First-principles data

| formula | space group | method | result |
|---|---|---|---|
| orthorhombic Na₂NiBr₄ | No. 65 | r2SCAN+U+rVV10 | electron m* (∥ c) 1.7 m_0; electron effective mass me* along the a direction 9.1 m_0 |
| ZnIn2F4 | I4/mmm | r2SCAN | me* (∥ ab) 0.38 m_0; electron m* (∥ c) 0.60 m_0 |